First-principles data

At the r2SCAN+rVV10//rev-vdW-DF2 level, the reaction HCOOH* → HCOO* + H* on Mo(110) precovered with 5.3 I per nm² (1.12 nm² cell) (remark: the same calculation in rev-vdW-DF2 missed its lab check on clean surfaces' barriers; the layer rearranges into a higher form than its reference, and a lower one may exist; any barrier to entering the layer is left out) shows an ETS − E(gas-phase reactant) of -0.70 eV.
According to rev-vdW-DF2, Si₂H₆(ads) → SiH₃SiH₂(ads) + H(ads) on Rh(211) with 1.7 nm⁻² of preadsorbed hexafluoroacetylacetonate (1.78 nm² cell, hfac: hexafluoroacetylacetonate) (remark: this method missed its lab check on clean surfaces' barriers; the layer has a lower arrangement that the search missed; the search may have missed a lower arrangement of the layer; the saddle is mainly another motion than the bond's breaking) has an ETS − E(gas-phase reactant) of -0.21 eV.
According to r2SCAN+rVV10//rev-vdW-DF2, the reaction Ru(C6H6)(chd)* → Ru(cyclo[CH2CHCHCHCHCH])(C6H6)* + H* on Ru(0001) precovered with 7.5 CO per nm² (1.59 nm² cell, chd: 1,3-cyclohexadiene) (remark: the same calculation in rev-vdW-DF2 missed its lab check on clean surfaces' barriers; any barrier to entering the layer is left out) has an ETS − E(gas-phase reactant) of -1.15 eV.
According to rev-vdW-DF2, the dissociation of adsorbed HCN into adsorbed CH and N on N-precovered Ir(111) (3.9 N atoms per nm²) (simulation cell of 1.03 nm² in the surface plane) (remark: this method missed its lab check on clean surfaces' barriers; the barrier may be too high, as the path starts above the reactants' lowest state; the layer rearranges into a higher form than its reference, and a lower one may exist; any barrier to entering the layer is left out) has an ETS − E(gas-phase reactant) of 0.25 eV.
At the rev-vdW-DF2 level, the transfer of one fluorine atom from RhF₆* to the surface, leaving RhF₅*, on RhAl(110) (Al/Rh-terminated, 4.0 preadsorbed C₂H₅/nm²) (simulation cell of 1.01 nm² in the surface plane) (remark: this method missed its lab check on clean surfaces' barriers; the layer rearranges into a higher form than its reference, and a lower one may exist; any barrier to entering the layer is left out) shows an ETS − E(gas-phase reactant) of -6.78 eV.
At the RPBE//rev-vdW-DF2 level, the reaction Ru(tmm)(CO)3* → Ru(CH2C(CH)CH2)(CO)3* + H* on Al-terminated RuAl(100) precovered with 3.1 CH3CH(CH2)CH3 per nm² (1.61 nm² cell, tmm: trimethylenemethane) shows an ETS − E(gas-phase reactant) of 3.14 eV and a transition-state destabilisation relative to the clean surface, both energies referenced to the gas (positive = less stable) of 1.94 eV.